Calculated properties

With MACE-MPA-0 (machine-learned potential), we obtain for Nb₈Rh (I4/mmm, #139) a volume of 17.7 Å³/atom.

Calculations on VMnFeMg (F-43m, #216) with PBEsol (remark: doubtful) yield a volume of 12.5 Å³/atom.

With PBEsol, we obtain for Cr₈Ni (I4/mmm, #139) a volume of 11.1 Å³/atom.

Calculations on ZrTiS4 (P2/m) (+1.5% biaxial strain in the (100) plane) with rev-vdW-DF2 yield a volume of 21.2 Å³/atom.

With SevenNet-l3i5 (machine-learned potential), we obtain for ordered Ba₀.₇₅Sr₀.₂₅Mg (P4/mmm, #123) (uniaxial [001] strain of -1.5%) a volume of 40.3 Å³/atom.

With OFR2, we obtain for Sc₆SnTe₄S (C2/m, #12) a volume of 23.5 Å³/atom.

With PBEsol, we obtain for ZrNb₂Mn (P4/mmm, #123) (uniaxial [110] strain of +3%) a volume of 16.8 Å³/atom.

With PBEsol, we obtain for PbTa₇O₉ (P4/mmm, #123) a volume of 12.6 Å³/atom.

With PBEsol, we obtain for Ti₃SiC (Cmcm, #63) a volume of 13.2 Å³/atom.

With PET-OMat-S (machine-learned potential), we obtain for ordered Si₀.₁₂₅Ge₀.₈₇₅ (P-4m2, #115) (at 6 GPa) a volume of 21.5 Å³/atom.

Calculations on Al₂S₃ (Imm2, #44) with MACE-MPA-0 (machine-learned potential) yield a volume of 22.5 Å³/atom.

Calculations on Ag₃SO₄F (P-43m, #215) (-3.6% equibiaxial strain in (001)) with SevenNet-0 (machine-learned potential) yield a volume of 14.6 Å³/atom.

With r2SCAN, we obtain for Ga₇P₄Sb₃ (R3m, #160) (-1.5% equibiaxial strain in (11-20)) a volume of 23.3 Å³/atom.

With PET-OMat-S (machine-learned potential), we obtain for Cu₂SiSe₃ (Cc, #9) (-1.6% equibiaxial strain in (010)) a volume of 20.8 Å³/atom.

With PBEsol, we obtain for AgAu₂Pb (Cmc2₁, #36) (-2.25% equibiaxial strain in (100)) a volume of 20.2 Å³/atom.

Calculations on ordered LaP₀.₈Sb₀.₂ (C2/m, #12) (+0.5% equibiaxial strain in (001)) with PET-OMat-S (machine-learned potential) yield a volume of 29.2 Å³/atom.

With PBEsol, we obtain for SrHfTeO₆ (P312, #149) a volume of 14.7 Å³/atom.

Calculations on ordered Ba₀.₅Ca₁.₅Pt₃Cu (R3m, #160) with HSE06 yield a volume of 18.9 Å³/atom.

Calculations on Ti4Ru2NiAl9 (P4mm) with HSE12s yield a volume of 14.6 Å³/atom.

Calculations on PtAuPb₂ (Pmma, #51) with SCAN+rVV10 yield a volume of 22.7 Å³/atom.

Calculations on ordered In₀.₇₅Ga₀.₂₅P₀.₅As₀.₅ (Cmm2, #35) with PBEsol yield a volume of 25.3 Å³/atom.

With HISS+SOC, we obtain for Ba₃ZnAlSn₂ (Imm2, #44) a volume of 35.6 Å³/atom.

With OFR2, we obtain for TiNi₂Si₆ (P-3m1, #164) a volume of 14.0 Å³/atom.

With PBEsol, we obtain for Ti₃Te₂Se (R32, #155) a volume of 19.2 Å³/atom.